According to rVV10, Rh3NiGa2 (P-3m1) ([0001]–[11-20] shear strain: +1.5%) has a magnetic moment per atom of 0.23 μ_B/atom.
According to WC, Ti3Mg2 (R-3m) (-0.8% biaxial strain parallel to (0001)) has a magnetic moment per atom of 0.39 μ_B/atom.